monoclinic Sc2Y2As2BiSb [Pm]; PBEsol; ΔH_mix relative to ScYAsSb (R3m) and ScYAsBi (R3m): 1.577 meV per atom